Simulation summary

Q: What does MACE-MPA-0 (machine-learned potential) give for SrTiNiAs2 (I-4m2)?
A: The C44 is 20.46 GPa, the Poisson's ratio from the Hill-averaged bulk and shear moduli is 0.315, the polycrystalline longitudinal sound velocity is 4.372 km s⁻¹, the transverse wave speed c_T in a polycrystalline solid is 2.275 km s⁻¹ and the elastic Debye temperature θ_D is 276.6 K.